{"formula": "film of SrSn(111) on Ba₂HfS₄(110)", "xc": "r²SCAN+rVV10", "remark": "this method failed a lab check: work of separation", "work of separation W_sep [J/m²]": 0.73}
{"formula": "LaScO3/LaAl0.25In0.75O3 on LaAl0.25In0.75O3(001)", "xc": "a dielectric-dependent hybrid + SOC", "band offset VBM(first layer) − VBM(second layer) [eV]": -0.180, "computed energy gap of the first layer [eV]": 6.175, "computed energy gap of the second layer [eV]": 5.284}
{"formula": "In₃Ca/a-Al₂O₃ interface", "xc": "r²SCAN", "remark": "a learned potential made the glass", "work function of the separated electrode [eV]": 2.769, "work of adhesion W_ad for rigid separation [J/m²]": 1.485}
{"formula": "film of SiO₂(101) (P4₁2₁2) on WC(112̄0)", "xc": "r²SCAN+rVV10", "remark": "an idealized interface; this method failed its lab check", "ion-relaxed inverse interfacial capacitance C_i⁻¹ [m²/F]": -1.0, "relaxed-ion equivalent oxide thickness change ΔEOT [angstrom]": -0.3}
{"formula": "monolayer antimonene on Al(100)", "xc": "r²SCAN+rVV10 with HSE06 band edges", "remark": "this method failed a lab check: a barrier's change between two contacts, against spectra", "φ_Bn [eV]": 0.804, "φ_Bp [eV]": 0.665}
{"formula": "TaTl/a-HfO₂ interface", "xc": "r²SCAN", "remark": "a learned potential made the glass", "work function of the separated electrode [eV]": 3.808, "work of adhesion W_ad for rigid separation [J/m²]": 0.622}
{"formula": "film of Ba₃SiO₅(112) on InS(100)", "xc": "r²SCAN+rVV10", "work of separation W_sep [J/m²]": 0.48, "shortest distance across the interface [angstrom]": 2.01, "interfacial dipole energy [eV]": -2.46}
{"formula": "Th₃N₄(0001) grown on Al₄C₃(0001)", "xc": "r²SCAN+rVV10 with HSE06 band edges", "band offset VBM(film) − VBM(substrate) [eV]": -0.26, "band offset CBM(film) − CBM(substrate) [eV]": -0.17}